{"formula": "CaOF", "sg": "C2/m, No. 12", "xc": "optPBE-vdW", "elastic Debye temperature [K]": 507.6}
{"formula": "HgCdBeSe3", "sg": "P3m1, No. 156", "xc": "r2SCAN meta-GGA", "elastic Debye temperature [K]": 189.0}
{"formula": "LiNi3", "sg": "Pmm2, No. 25", "xc": "DFT (PBEsol)", "elastic Debye temperature [K]": 452.0}
{"formula": "SnCaS3", "sg": "Cmcm, No. 63", "xc": "r2SCAN meta-GGA", "elastic Debye temperature [K]": 355.1}
{"formula": "Sn3Pd8", "sg": "C2/m, No. 12", "xc": "r2SCAN meta-GGA", "elastic Debye temperature [K]": 242.9}
{"formula": "Zn4SSe2Te", "sg": "P-4m2", "xc": "DFT (PBEsol)", "elastic Debye temperature [K]": 272.6}
{"formula": "baddeleyite-type TiO2", "xc": "DFT (PBEsol)", "elastic Debye temperature [K]": 734.5, "experiment": "TiO2 (phase not stated): Debye temperature 760 K (calorimetric, low-temperature limit)"}
{"formula": "Ta5WRu6", "sg": "Immm", "xc": "r2SCAN meta-GGA", "elastic Debye temperature [K]": 368.0}
{"formula": "ordered Ta0.375Nb0.625N", "sg": "P-6m2, No. 187", "case": "P-6m2 atomic arrangement with 19% mixed pairs", "xc": "MACE-MPA-0 (machine-learned potential)", "elastic Debye temperature [K]": 607.7}
{"formula": "MnCu2Cl4", "sg": "I-4, No. 82", "xc": "DFT (PBEsol)", "elastic Debye temperature [K]": 141.8}
{"formula": "LiNbCl6", "sg": "R-3", "xc": "vdW-DF-cx", "elastic Debye temperature [K]": 262.0}
{"formula": "GaNb2C", "sg": "R-3m, No. 166", "xc": "r2SCAN meta-GGA", "elastic Debye temperature [K]": 436.7}
{"formula": "NiRuIrMgC", "sg": "Pmmm, No. 47", "xc": "DFT (PBEsol)", "elastic Debye temperature [K]": 468.6}
{"formula": "Fe5Sn2Si", "sg": "Cmmm", "xc": "PET-OMat-S (machine-learned potential)", "remark": "not the ground state", "elastic Debye temperature [K]": 309.0}
{"formula": "ZnLu2Ge2", "sg": "Immm, No. 71", "case": "with the lattice vectors of Lu2ZnSi2", "xc": "DFT (PBEsol)", "elastic Debye temperature [K]": 317.2}
{"formula": "ordered Sn0.5Ge0.5", "sg": "P2_1, No. 4", "xc": "DFT (PBEsol)", "elastic Debye temperature [K]": 238.0}
{"formula": "CuAu-I ordered InGaAs2", "sg": "P-4m2", "xc": "r2SCAN meta-GGA", "elastic Debye temperature [K]": 291.5}
{"formula": "Ga2CdS2Se2", "sg": "P1, No. 1", "case": "with the lattice vectors of MnGa2S2Se2", "xc": "HSE06 hybrid DFT", "elastic Debye temperature [K]": 253.6}
{"formula": "Al3Ga2InAs6", "sg": "R3, No. 146", "xc": "r2SCAN meta-GGA", "elastic Debye temperature [K]": 347.7}
{"formula": "InTiSc2", "sg": "P4/mmm, No. 123", "xc": "DFT (PBEsol)", "elastic Debye temperature [K]": 339.4}
{"formula": "PbSi4O9", "sg": "C2, No. 5", "xc": "DFT (PBEsol)", "elastic Debye temperature [K]": 569.6}
{"formula": "PbHOBr", "sg": "P6_3mc, No. 186", "xc": "DFT (PBEsol)", "elastic Debye temperature [K]": 169.7}
{"formula": "AgNbHf", "sg": "I4mm, No. 107", "xc": "r2SCAN meta-GGA", "elastic Debye temperature [K]": 217.6}
{"formula": "GaPd2Pt", "sg": "Fmmm, No. 69", "xc": "PET-MAD-S 1.6 (machine-learned potential)", "elastic Debye temperature [K]": 264.1}
{"formula": "PbHgKCs", "sg": "Ama2, No. 40", "xc": "r2SCAN meta-GGA", "elastic Debye temperature [K]": 90.55}
{"formula": "PbTiMg2", "sg": "P4/mmm, No. 123", "case": "with the lattice vectors of Mg2TiHg", "xc": "r2SCAN meta-GGA", "elastic Debye temperature [K]": 359.0}
{"formula": "TaMoIrRh", "sg": "Pmmm", "case": "on the lattice of WMoIrRh", "xc": "DFT (PBEsol)", "elastic Debye temperature [K]": 413.1}
{"formula": "CaSbO3", "sg": "C2/m, No. 12", "case": "with the lattice vectors of SrSbO3", "xc": "HSE06 hybrid DFT", "elastic Debye temperature [K]": 432.3}
{"formula": "MnMg3O4", "sg": "Cmmm, No. 65", "xc": "r2SCAN meta-GGA", "elastic Debye temperature [K]": 800.7}
{"formula": "ordered PdS0.5Se0.5", "sg": "P-4m2, No. 115", "xc": "DFT (PBEsol)", "elastic Debye temperature [K]": 190.9}
{"formula": "La4AlGa3O12", "sg": "P-1", "xc": "r2SCAN meta-GGA", "elastic Debye temperature [K]": 525.9}
{"formula": "Ga2Rh2U", "sg": "Fmmm, No. 69", "xc": "MACE-MPA-0 (machine-learned potential)", "elastic Debye temperature [K]": 193.5}